Simulation summary

Formula  Symmetry  Case  Functional  Remark  Result
HgCdBeTe₃  #8  -  TASK  -  directional harmonic mean hole mass ⟨1/m_h*⟩⁻¹ 0.266 m_0
ZrCdSi₂O₇  #5  under uniaxial strain of -3% in the [100] direction  DFT-r2SCAN  -  directional harmonic mean hole mass ⟨1/m_h*⟩⁻¹ 2.264 m_0; ΔE vs. the undeformed cell 7.134 meV/atom; applied uniaxial stress (σ > 0 for tension) -5.979 GPa
CrCs₂OBr₅  #107  -  BEEF-vdW  -  directional harmonic mean hole mass ⟨1/m_h*⟩⁻¹ 1.290 m_0; largest atomic spin magnetic moment 1.177 μ_B
LiSeAsS  Cm  +1% biaxial strain in the (100) plane, other dimensions held  DFT-PBEsol  -  directional harmonic mean hole mass ⟨1/m_h*⟩⁻¹ 0.233 m_0; median of the energy distribution of optical transitions 1.168 eV
C4Cl3CoO4Pb  R3  -  r2SCAN+D3(BJ)  doubtful  directional harmonic mean hole mass ⟨1/m_h*⟩⁻¹ 7.137 m_0
Sc4Se3Te3  R-3m  +1.5% biaxial strain in the (0001) plane, other dimensions held  rev-vdW-DF2  -  directional harmonic mean hole mass ⟨1/m_h*⟩⁻¹ 0.294 m_0; ΔE vs. the undeformed cell 3.652 meV/atom; mean in-plane stress σ_∥ (positive = tensile) 1.508 GPa
C₃₂H₂₂CuN₈O₄S₄  #1  -  PBEsol+D3(BJ)  doubtful: the gap is so narrow that the bands may be inverted  directional harmonic mean hole mass ⟨1/m_h*⟩⁻¹ 3.334 m_0
C12H16CdN2O8  C2/m  at 4.5 GPa  r2SCAN+D3(BJ)-ATM  -  directional harmonic mean hole mass ⟨1/m_h*⟩⁻¹ 2.570 m_0
SrAsH  #160  +0.75% equibiaxial strain in (0001)  vdW-DF-cx  -  directional harmonic mean hole mass ⟨1/m_h*⟩⁻¹ 0.234 m_0; ΔE vs. the undeformed cell 0.570 meV/atom; mean in-plane stress σ_∥ (positive = tensile) 0.550 GPa
C₈H₅ClP₄  #2  -  rVV10  -  directional harmonic mean hole mass ⟨1/m_h*⟩⁻¹ 1.777 m_0
Sn₆H₁₆O₄P₂  #2  +1.5% equibiaxial strain in (100)  rVV10  doubtful: it relaxed to a cell whose proportions differ from the given one's by over 8%  directional harmonic mean hole mass ⟨1/m_h*⟩⁻¹ 1.615 m_0; ΔE vs. the undeformed cell 0.525 meV/atom; mean in-plane stress σ_∥ (positive = tensile) 0.402 GPa
NaKRbAs  #186  -  DFT-PBEsol  doubtful: the gap is so narrow that the bands may be inverted  directional harmonic mean hole mass ⟨1/m_h*⟩⁻¹ 0.820 m_0
Cd5S4Se  I4/m  -  MGGAC  doubtful  directional harmonic mean hole mass ⟨1/m_h*⟩⁻¹ 0.685 m_0
wolframite-type VInO₄  -  +1% equibiaxial strain in (100)  DFT-PBEsol  -  directional harmonic mean hole mass ⟨1/m_h*⟩⁻¹ 1.122 m_0; ΔE vs. the undeformed cell 1.423 meV/atom; mean in-plane stress σ_∥ (positive = tensile) 2.330 GPa
ZrGe₃O₈  #12  -  DFT-PBEsol  -  directional harmonic mean hole mass ⟨1/m_h*⟩⁻¹ 1.522 m_0
InAg₂Cl₅  #63  -  DFT-r2SCAN  -  directional harmonic mean hole mass ⟨1/m_h*⟩⁻¹ 1.348 m_0
Al4TeSe5  C2  -  DFT-PBEsol  -  directional harmonic mean hole mass ⟨1/m_h*⟩⁻¹ 0.844 m_0; polycrystalline shear modulus in the Voigt-Reuss-Hill approximation 37.22 GPa; Young's modulus (Voigt–Reuss–Hill average) 95.99 GPa; median of the energy distribution of optical transitions 4.316 eV; Poisson's ratio (Voigt–Reuss–Hill average) 0.289
HfCa₆S₈  #225  under uniaxial strain of +3% in the [111] direction, other dimensions fixed  DFT-PBEsol  -  directional harmonic mean hole mass ⟨1/m_h*⟩⁻¹ 0.619 m_0; ΔE vs. the undeformed cell 5.759 meV/atom; applied uniaxial stress (σ > 0 for tension) 2.749 GPa
C₃₂H₃₄N₂O₂S₂  #2  under an applied pressure of 1.5 GPa  rVV10  doubtful: the cell isn't fully relaxed  directional harmonic mean hole mass ⟨1/m_h*⟩⁻¹ 8.530 m_0
ScBi₂SbTe₆  #6  -  r2SCAN+rVV10  -  directional harmonic mean hole mass ⟨1/m_h*⟩⁻¹ 0.220 m_0
ZnBa₄O₅  #79  -  AM05  -  directional harmonic mean hole mass ⟨1/m_h*⟩⁻¹ 1.635 m_0
SiO₂  #182  -  r2SCAN+D4  -  directional harmonic mean hole mass ⟨1/m_h*⟩⁻¹ 1.676 m_0
Ti₂Mg₂SrO₇  #1  -  DFT-PBEsol  doubtful: it relaxed to a cell whose proportions differ from the given one's by over 8%  directional harmonic mean hole mass ⟨1/m_h*⟩⁻¹ 1.788 m_0; total energy with respect to the Imm2-ordered phase 32.04 meV/atom
TlNO2  P3121  +1.2% biaxial strain in the (0001) plane  SG4  doubtful  directional harmonic mean hole mass ⟨1/m_h*⟩⁻¹ 1.538 m_0
C₅H₆IN₃O₂  #19  under an applied pressure of 1 GPa  r2SCAN+D3(BJ)  doubtful  directional harmonic mean hole mass ⟨1/m_h*⟩⁻¹ 6.251 m_0
wolframite-type ScTaO4  P2/c  +2.4% uniaxial strain along [010], other dimensions held  vdW-DF-C09  -  directional harmonic mean hole mass ⟨1/m_h*⟩⁻¹ 3.073 m_0
Rb2SeCl4Br2  I4/mmm  on the lattice of Rb2SCl4Br2  DFT-PBEsol  -  directional harmonic mean hole mass ⟨1/m_h*⟩⁻¹ 1.348 m_0
Hf3ZrO8  I-42m  +1% biaxial strain in the (001) plane  DFT (LDA)  doubtful  directional harmonic mean hole mass ⟨1/m_h*⟩⁻¹ 1.465 m_0
C3H5N9  P-1  +3% biaxial strain in the (001) plane  r2SCAN+D3(BJ)  doubtful: the cell isn't fully relaxed  directional harmonic mean hole mass ⟨1/m_h*⟩⁻¹ 5.560 m_0; ΔE vs. the undeformed cell 2.063 meV/atom; mean in-plane stress σ_∥ (positive = tensile) 0.945 GPa
MgSr₂Se₃  #164  cell parameters taken from Sr₂MgS₃  TASK  -  directional harmonic mean hole mass ⟨1/m_h*⟩⁻¹ 0.468 m_0
Mg4SeSTe2  Aem2  -  WC  -  directional harmonic mean hole mass ⟨1/m_h*⟩⁻¹ 0.711 m_0
Al₃SiCP₂N  #8  -  DFT-r2SCAN  doubtful: the gap is so narrow that the bands may be inverted  directional harmonic mean hole mass ⟨1/m_h*⟩⁻¹ 0.395 m_0